Simulation summary

Sr2As2O2TeSe2 [No. 12]
functional: r2SCAN meta-GGA
orientationally averaged effective hole mass (harmonic average): 0.264 m_e
maximum zone-centre phonon frequency ω_max of the modelled cell: 694.7 1/cm